Task: estimate the r²SCAN result for Y3O3Te (R-3).
Answer: minimum Y–O interatomic distance 2.27 Å and minimum Y–Te interatomic distance 3.12 Å

Q: What does r²SCAN give for β-Ga2O3?
A: The energy separation ΔE to the next valence band is 0.18 eV.

Task: estimate the r2SCAN+rVV10 result for Sr5Ge2Bi2 (Cmce).
Answer: Ge 4s orbital occupancy per atom 1.7, band center ε_4s − EF of occupied Ge states -7.81 eV, Ge 4p orbital occupancy per atom 3.6, band center ε_4p − EF of occupied Ge states -1.63 eV, Bi 6s orbital occupancy per atom 1.8 and band center ε_6s − EF of occupied Bi states -9.91 eV

Q: What does r2SCAN shifted to the HSE06 gap give for PmYNb2O8 (I-4) (remark: 4f levels left out)?
A: The direct absorption onset at α = 1 μm⁻¹ is 5.68 eV, the calculated absorption edge offset above Eg is 0.15 eV, the direct absorption onset at α = 10 μm⁻¹ is 5.84 eV, the α_direct at λ = 589 nm is 0.00 per μm and the theoretical maximum power conversion efficiency of a 0.5 μm thick solar cell from direct absorption is 0.0 %.

Q: What does HSE give for Na2CuP2O7 (P21/c)?
A: The calculated lowest direct bandgap is 4.44 eV.

Q: What does r²SCAN give for CoGaSn (F-43m)?
A: The N(EF) with SOC is 0.64 per eV per atom.

Q: What does r²SCAN give for antiferroelectric PbZrO3?
A: The density of states effective mass for electrons is 0.42 m₀, the NC (300 K) is 6.7e+18 cm^-3, the gap to the next-higher conduction band is 0.47 eV, the effective hole mass is 0.87 m₀, the valence band DOS mass is 1.4 m₀ and the valence-band effective DOS at 300 K is 4.2e+19 cm^-3.

Task: estimate the r2SCAN+rVV10 result for CdAtBr (P2_1/m).
Answer: average electron effective mass 0.22 m₀

Task: estimate the r²SCAN result for Nb2Te3O11 (P2_12_12).
Answer: energy separation ΔE to the next valence band 0.00 eV

Task: estimate the r2SCAN+rVV10 result for TlAuCl5 (P-1).
Answer: E_form -0.7 eV per atom

Q: What does r²SCAN give for MgCuSi2As4 (I-4)?
A: The ε″ (interband, 3 eV) is 10 and the ε″ (interband, 5 eV) is 11.

Task: estimate the HSE result for Sb6O7(SO4)2 (Ccc2).
Answer: calculated lowest direct bandgap 4.60 eV, calculated electronic band gap Eg with SOC included 4.51 eV and calculated direct band gap with SOC 4.54 eV

Q: What does r²SCAN give for Zr6PtSe2 (P-62m)?
A: The volume per atom is 20 Å³/atom.

Task: estimate the r2SCAN+rVV10 result for Sr3Y3ScTe8 (R-3m).
Answer: Sr-site Vzz -1.12 ×10²¹ V/m², asymmetry parameter η of the Sr EFG tensor 0.38, absolute value of the nuclear quadrupole coupling constant of strontium 8.23 MHz, frequency of the uppermost Sr NQR line 1.36 MHz, Y-site Vzz 1.05 ×10²¹ V/m² and asymmetry parameter η of the Y EFG tensor 0.23

Q: What does r²SCAN give for GdCoGa2 (Cmmm)?
A: The absolute value of the nuclear quadrupole coupling constant of cobalt is 53.4 MHz and the frequency of the uppermost Co NQR line is 11.3 MHz.

Task: estimate the r²SCAN result for Sc2InAl2 (Cmmm).
Answer: ε″ (interband, 3 eV) 17 and ε″ (interband, 5 eV) 11

Q: What does r²SCAN give for CaPd2SbH (Cmcm)?
A: The H-site Vzz is 0.99 ×10²¹ V/m², the asymmetry parameter η of the H EFG tensor is 0.01, the absolute value of the nuclear quadrupole coupling constant of hydrogen is 0.069 MHz and the frequency of the uppermost H NQR line is 0.052 MHz.

Q: What does HSE give for Li2Ce2As2O (I4/mmm)?
A: The calculated lowest direct bandgap is 0.21 eV.

Q: What does r²SCAN give for CsPbScF6 (P312)?
A: The volume per atom is 22 Å³/atom.

Task: estimate the r2SCAN+U+rVV10 result for CsSrCrCl6 (P312).
Answer: local magnetic moment on Cr 2.75 Bohr magnetons

Q: What does r2SCAN shifted to the HSE06 gap give for Na3LiTi2Se6 (C2/m)?
A: The calculated absorption edge offset above Eg is 0.32 eV, the direct absorption onset at α = 10 μm⁻¹ is 1.79 eV, the α_direct at λ = 589 nm is 39 per μm and the theoretical maximum power conversion efficiency of a 0.5 μm thick solar cell from direct absorption is 22.7 %.

Task: estimate the r²SCAN result for RhTi6S12 (C2/m).
Answer: avg. Bader charge (Rh) 0.52 e, avg. Bader charge (Ti) 1.80 e and avg. Bader charge (S) -0.94 e

Task: estimate the r²SCAN result for weberite-type Gd3NbO7 (C222_1).
Answer: mean atoms-in-molecules (AIM) basin volume for Gd 14.6 Å3, mean atoms-in-molecules (AIM) basin volume for Nb 8.9 Å3 and mean atoms-in-molecules (AIM) basin volume for O 14.2 Å3

Task: estimate the r2SCAN+U result for La2CuIrO6 (P2_1/m).
Answer: La 5d orbital occupancy per atom 1.1, band center ε_5d − EF of occupied La states -4.04 eV, La 4f orbital occupancy per atom 0.2, band center ε_4f − EF of occupied La states -2.95 eV, Cu 3d orbital occupancy per atom 9.2 and band center ε_3d − EF of occupied Cu states -4.13 eV

Task: estimate the HSE result for Sr3Cu2Fe2O5S2 (I4/mmm).
Answer: calculated band gap 2.3 eV

Task: estimate the r²SCAN result for La2Mg16Sn (R3m).
Answer: volume per atom 25 Å³/atom

Q: What does r²SCAN give for FePt2Cu (R-3m)?
A: The volume per atom is 14 Å³/atom.

Task: estimate the r2SCAN+U result for Sr4Fe3O10 (I4/mmm).
Answer: mean atoms-in-molecules (AIM) basin volume for Sr 15.5 Å3, mean atoms-in-molecules (AIM) basin volume for Fe 6.7 Å3 and mean atoms-in-molecules (AIM) basin volume for O 12.4 Å3

Q: What does r²SCAN give for NaNpPd2P2 (P-3m1)?
A: The band center ε_3p − EF of occupied P states is -3.17 eV.

Task: estimate the r2SCAN+SOC result for α-MnTe (P6_3/mmc).
Answer: magnetic anisotropy energy density -0.46 MJ/m³ and MCA energy -0.14 meV per magnetic atom

Task: estimate the r²SCAN result for Ta12Sn3Bi (Pmmm).
Answer: Bi-site Vzz 2.52 ×10²¹ V/m², asymmetry parameter η of the Bi EFG tensor 0.04, absolute value of the nuclear quadrupole coupling constant of bismuth 25.7 MHz and frequency of the uppermost Bi NQR line 4.28 MHz

Task: estimate the r²SCAN result for CsTlCuF6 (Imma).
Answer: average electron effective mass 1.70 m₀